amorphous oxide with a metal composition of In:Ga:Zn = 1:2:1, O atom (bonded to 1 In and 3 Ga; 3.30 Å from the defect) at an O vacancy (charge 0; the missing O was bonded to 1 In and 2 Ga; nearest metals In at 1.6 Å, Ga at 1.7 Å, Ga at 2.1 Å, Ga at 3.5 Å and Ga at 3.7 Å) by LAK on r2SCAN geometries (remark: such values missed their lab check; a learned potential made the glass) => quadrupole coupling C_Q of ¹⁷O -2.51 MHz
amorphous In-Ga mixed oxide with a molar In-to-Ga ratio of 1:1, O atom (bonded to 3 In and 1 Ga at 1.85 to 2.43 Å), non-defective cell, melt-quench realization 4 by HSE06 on r2SCAN geometries (remark: such values missed their lab check; a learned potential made the glass) => quadrupole coupling C_Q of ¹⁷O -3.16 MHz
amorphous In-Ga oxide (In:Ga = 1:2), O atom (bonded to 2 In and 1 Ga; to 3 In and 1 Ga without the defect; 3.11 Å from the defect) at interstitial H (charge -1; as a hydroxyl; nearest metals In at 2.6 Å, In at 2.8 Å, Ga at 2.9 Å, Ga at 3.0 Å and Ga at 3.4 Å) by HSE06 on r2SCAN geometries (remark: such values missed their lab check; a learned potential made the glass; metals trap two of the electrons, and in HSE06 such forms are almost never as stable as charge +1; the sign means little, as η is near 1) => quadrupole coupling C_Q of ¹⁷O -3.71 MHz
amorphous In-Ga-Zn oxide (In:Ga:Zn = 1:4:1), O atom (bonded to 2 Ga and 1 Zn; 2.80 Å from the defect) at interstitial H (charge -1; as a hydroxyl; nearest metals Ga at 2.4 Å, Zn at 2.5 Å, Zn at 2.5 Å, Ga at 2.8 Å and In at 3.0 Å) by LAK on r2SCAN geometries (remark: such values missed their lab check; a learned potential made the glass; it may ionize in a larger cell; metals trap two of the electrons, and in HSE06 such forms are almost never as stable as charge +1) => quadrupole coupling C_Q of ¹⁷O 5.49 MHz
a-InGaZnO₄ (low density, 5.53 g/cc), O atom (bonded to 2 In and 2 Zn; 2.71 Å from the defect) at interstitial H (charge -1; as H on metal; nearest metals Ga at 1.6 Å, In at 2.5 Å, In at 2.5 Å, Zn at 2.6 Å and Ga at 2.6 Å) by LAK on r2SCAN geometries (remark: such values missed their lab check; a learned potential made the glass; usually not the lowest form at this charge) => quadrupole coupling C_Q of ¹⁷O -1.53 MHz
amorphous In-Ga mixed oxide with a molar In-to-Ga ratio of 3:1, O atom (of a hydroxyl; neighbours Ga at 1.92 Å (which has 4 O), Ga at 2.22 Å (5 O), In at 2.47 Å (4 O); H at 0.969 Å; 0.97 Å from the defect) at interstitial H (charge -1; as a hydroxyl; nearest metals Ga at 2.4 Å, Ga at 2.5 Å, In at 2.7 Å, Ga at 2.8 Å and In at 3.0 Å) by LAK on r2SCAN geometries (remark: such values missed their lab check; a learned potential made the glass; it may ionize in a larger cell; metals trap two of the electrons, and in HSE06 such forms are almost never as stable as charge +1; includes a lasting rearrangement of the glass) => quadrupole coupling C_Q of ¹⁷O -6.78 MHz, field-gradient asymmetry η 0.33
amorphous In-Zn mixed oxide with a molar In-to-Zn ratio of 1:2, O atom (bonded to 4 Zn; 2.72 Å from the defect) at interstitial H (charge -1; as H on metal; nearest metals Zn at 1.7 Å, Zn at 1.7 Å, Zn at 1.8 Å, Zn at 2.8 Å and In at 3.2 Å) by r2SCAN meta-GGA (remark: such values missed their lab check; a learned potential made the glass; it may ionize in a larger cell; usually not the lowest form at this charge) => quadrupole coupling C_Q of ¹⁷O 1.95 MHz, field-gradient asymmetry η 0.83
amorphous In-Ga oxide (In:Ga = 1:5), O atom (bonded to 1 In and 2 Ga; 2.54 Å from the defect) at an O vacancy holding one H (charge +1; as H on metal; the missing O was bonded to 1 In and 3 Ga; nearest metals Ga at 2.0 Å, In at 2.3 Å, Ga at 2.4 Å, Ga at 2.9 Å and In at 3.6 Å) by LAK on r2SCAN geometries (remark: such values missed their lab check; a learned potential made the glass) => quadrupole coupling C_Q of ¹⁷O 4.22 MHz